Sr4PBiO [I4mm] / r²SCAN+D3(BJ)-ATM (remark: without LO-TO splitting) / highest phonon wavenumber at q = 0 (without LO–TO splitting): 330 cm^-1
Ta4NiAl [I422] / DFT-PBEsol (remark: without LO-TO splitting) / highest phonon wavenumber at q = 0 (without LO–TO splitting): 419 cm^-1
HfTi2O6 (hafnium titanium oxide) [P-31m] / DFT-r2SCAN (remark: without LO-TO splitting) / highest phonon wavenumber at q = 0 (without LO–TO splitting): 770 cm^-1
TiWCrC3 (titanium tungsten chromium carbide) [P3m1] / DFT-PBEsol (remark: without LO-TO splitting) / highest phonon wavenumber at q = 0 (without LO–TO splitting): 688 cm^-1
Ti2Sn3S4Se6 [P3m1], on the lattice of Hf2Sn3S4Se6 / rVV10 (remark: without LO-TO splitting) / highest phonon wavenumber at q = 0 (without LO–TO splitting): 304 cm^-1
Zn2HgSTe2 [Imm2], on the lattice of Cd2HgSTe2 / DFT-r2SCAN (remark: without LO-TO splitting) / highest phonon wavenumber at q = 0 (without LO–TO splitting): 202 cm^-1
ordered GeS0.5Se0.5Te [Pm] / rVV10 (remark: without LO-TO splitting) / highest phonon wavenumber at q = 0 (without LO–TO splitting): 266 cm^-1
Hf3SnO8 (hafnium tin oxide) [Immm] / DFT-PBEsol (remark: without LO-TO splitting) / highest phonon wavenumber at q = 0 (without LO–TO splitting): 775 cm^-1
LaZnPO [R-3m], -4.5% uniaxial strain along [11-20], other dimensions held / DFT-HSE06 (remark: without LO-TO splitting) / highest phonon wavenumber at q = 0 (without LO–TO splitting): 427 cm^-1
BiRhI6 (bismuth rhodium iodide) [C2], -0.75% uniaxial strain along [100] / SevenNet-l3i5+D3(BJ) (machine-learned potential) (remark: without LO-TO splitting) / highest phonon wavenumber at q = 0 (without LO–TO splitting): 164 cm^-1
TiRuIrIn intermetallic [F-43m] / PET-OMAD-S (machine-learned potential) (remark: without LO-TO splitting) / highest phonon wavenumber at q = 0 (without LO–TO splitting): 217 cm^-1
ordered Na0.5Li0.5CuBr2 [I222] / DFT-r2SCAN (remark: doubtful: it relaxed to a cell whose proportions differ from the given one's by over 8%; without LO-TO splitting) / highest phonon wavenumber at q = 0 (without LO–TO splitting): 314 cm^-1
RhPdCuAl intermetallic [F-43m], +1% biaxial strain in the (111) plane / DFT-r2SCAN (remark: without LO-TO splitting) / highest phonon wavenumber at q = 0 (without LO–TO splitting): 294 cm^-1
KAuCl2 (potassium gold chloride) [P63/mmc] / DFT-r2SCAN (remark: without LO-TO splitting) / highest phonon wavenumber at q = 0 (without LO–TO splitting): 351 cm^-1
Rh2GaB2 (rhodium gallium boride) [I4/mmm] / DFT-PBEsol (remark: without LO-TO splitting) / highest phonon wavenumber at q = 0 (without LO–TO splitting): 609 cm^-1
Mn2OsSi (manganese osmium silicide) [F-43m] / DFT-HSE06 (remark: not the ground state; without LO-TO splitting) / highest phonon wavenumber at q = 0 (without LO–TO splitting): 302 cm^-1
CuAuAl2S4 (copper gold aluminum sulfide) [I-4] / DFT-PBEsol (remark: without LO-TO splitting) / highest phonon wavenumber at q = 0 (without LO–TO splitting): 450 cm^-1
Al4NAs3 [Amm2] / SevenNet-0 (machine-learned potential) (remark: without LO-TO splitting) / highest phonon wavenumber at q = 0 (without LO–TO splitting): 469 cm^-1
Na2NiSnTe4 [I-4] / MACE-MPA-0 (machine-learned potential) (remark: without LO-TO splitting) / highest phonon wavenumber at q = 0 (without LO–TO splitting): 218 cm^-1
BaMgB2O5 [C2], +1% biaxial strain in the (100) plane / SevenNet-0+D3(BJ) (machine-learned potential) (remark: without LO-TO splitting) / highest phonon wavenumber at q = 0 (without LO–TO splitting): 1314 cm^-1
Ga2AlP2As [Cm], +1.6% uniaxial strain along [100] / DFT-PBEsol (remark: without LO-TO splitting) / highest phonon wavenumber at q = 0 (without LO–TO splitting): 426 cm^-1
ordered K0.5Na0.5SnCl3 [R3] / DFT-PBEsol (remark: without LO-TO splitting) / highest phonon wavenumber at q = 0 (without LO–TO splitting): 241 cm^-1
Cd2Sc2O5 (cadmium scandium oxide) [R3m] / DFT-PBEsol (remark: without LO-TO splitting) / highest phonon wavenumber at q = 0 (without LO–TO splitting): 592 cm^-1
TaIrTiAl intermetallic [F-43m] / MACE-MPA-0 (machine-learned potential) (remark: not the ground state; without LO-TO splitting) / highest phonon wavenumber at q = 0 (without LO–TO splitting): 287 cm^-1